* one adsorbed molybdenum atom on the (110) surface of Mo: r2SCAN+rVV10 closest Mo separation at the diffusion saddle point (lowest-barrier hop) 2.33 angstrom, transition-state height above the clean surface's topmost atom, for the lowest-barrier hop 1.83 angstrom, Bader charge at the saddle point of the lowest-barrier hop -0.07 e, magnitude of the adatom's Hirshfeld spin moment at the transition state of the lowest-barrier hop 0.00 μB